Simulation summary

Formula & Space group & Method & Remark & Ionization energy [eV] \\
\hline
PtGe$_3$O$_8$ (110) surface & P$\bar{4}$2$_1$m & r2SCAN & - & 7.2 \\
Cs$_2$Cd$_3$S$_4$ (010) surface & Ibam & r²SCAN+rVV10 & - & 5.0 \\
Ta$_2$Mo$_2$O$_{11}$ (0001) surface & R$\bar{3}$m & r²SCAN+rVV10 & - & 9.0 \\
PrAlO$_3$ (100) surface & I4/mcm & r2SCAN & 4f levels left out & 6.6 \\